Computed values

monoclinic Pt2NiAgCo8 (P2/m), +2% axial strain in the [010] direction by GGA-PBEsol → density of states within about 0.4 eV of the Fermi level 1.096 states/eV per atom, spin polarisation near the Fermi level -64.70 %, largest spin moment on one atom 1.773 μB, energy relative to the unstrained cell 2.018 meV/atom, uniaxial stress, positive in tension 2.734 GPa
cubic LiHfRhPb (F-43m) by optB88-vdW → Poisson's ratio (Hill average) 0.317, longitudinal speed of sound in a polycrystal 3.923 km/s, transverse speed of sound in a polycrystal 2.033 km/s, elastic Debye temperature 259.4 K